## tetragonal Mg<sub>3</sub>RhCu<sub>2</sub> (110) surface [P4/mmm, No. 123], 4.4 Å film
v2-sregTM results
density of states within about 0.2 eV of the Fermi level: 0.594 states/eV per atom

## monoclinic Fe<sub>2</sub>Ir (100) surface [C2/m, No. 12], 4.2 Å film
HSE06 hybrid DFT results
density of states within about 0.2 eV of the Fermi level: 0.312 states/eV per atom
spin polarisation near the Fermi level: -28.60 %
largest spin moment on one atom: 3.361 μB

## monoclinic InGaTe<sub>3</sub> (100) surface [C2, No. 5], 19.1 Å film
MS1 results
remark: doubtful: the cell's symmetry or starting geometry may have kept it from a lower structure
calculated smallest direct gap: 0.802 eV

## Ca6Mg3Cu11AuGa9 [C222]
r2SCAN meta-GGA results
lattice constant a: 5.919 Å
lattice constant b: 17.76 Å
lattice constant c: 10.44 Å

## tetragonal Fe<sub>4</sub>Co<sub>4</sub>Ni<sub>5</sub> [I4/m, No. 87]
r2SCAN meta-GGA results
density of states within about 0.4 eV of the Fermi level: 0.650 states/eV per atom
spin polarisation near the Fermi level: -60.06 %
largest spin moment on one atom: 3.058 μB

## cubic Ba<sub>2</sub>TiNbO<sub>6</sub> [Fm-3m, No. 225], neutral barium vacancy (V<sub>Ba</sub>), 40-atom cell
DFT (PBEsol) results
density of states within about 0.4 eV of the Fermi level: 0.168 states/eV per atom

## orthorhombic La<sub>3</sub>B<sub>2</sub>N<sub>4</sub> [Immm, No. 71]
HSEsol+SOC results
density of states within about 0.2 eV of the Fermi level: 0.097 states/eV per atom

## α-titanium sesquioxide
r2SCAN meta-GGA results
density of states within about 0.4 eV of the Fermi level: 0.542 states/eV per atom

## orthorhombic Au<sub>13</sub>Ag<sub>3</sub> [Amm2, No. 38], copper-on-silver substitution (Cu<sub>Ag</sub>) (next to 2 Ag and 10 Au), 1 in 6
HSE06 hybrid DFT results
remark: doubtful: it includes the strain energy of another functional's geometry
substitution energy: 0.10 eV

## tetragonal Al<sub>5</sub>PSb<sub>4</sub> [I-4, No. 82], neutral antimony-on-phosphorus antisite defect (Sb<sub>P</sub>), 40-atom cell, from the pure elements
DFT (PBEsol) results
formation energy: 0.92 eV

## orthorhombic Ni<sub>3</sub>Al (trinickel aluminide) [Pmmn, No. 59], (001) face, 12.8 Å film
HSEsol results
remark: doubtful: it includes the strain energy of another functional's geometry
surface energy: 2.23 J/m²

## tetragonal GeP [I4mm], (110) surface, 5.0 Å film
HISS results
remark: doubtful: it includes the strain energy of another functional's geometry
surface energy: 0.50 J/m²

## tetragonal W<sub>2</sub>Ir<sub>9</sub>Pt [P4/mmm, No. 123], neutral iridium vacancy (V<sub>Ir</sub>) (site 1 of 4), 48-atom cell, from the pure elements
r2SCAN+SOC results
remark: doubtful: it includes the strain energy of another functional's geometry
formation energy: 1.95 eV

## orthorhombic SrO<sub>3</sub> (100) surface [Aea2, No. 41], 17.6 Å film
mBEEF results
calculated band gap: 3.16 eV

## tetragonal Cu<sub>2</sub>ZnSnS<sub>4</sub> (copper zinc tin sulfide) [I-4, No. 82], silicon-on-zinc substitution (Si<sub>Zn</sub>), 1 in 4
r2SCAN meta-GGA results
lattice constant a: 5.447 Å
lattice constant c: 10.83 Å
mean distance from the doped site to its 4 nearest neighbours: 2.175 Å
change in volume per atom: 1.307 %

## orthorhombic Ti<sub>3</sub>Ru (010) surface [Immm, No. 71], 8.9 Å film
rMS-RPBEl results
remark: doubtful: it includes the strain energy of another functional's geometry
surface energy: 2.12 J/m²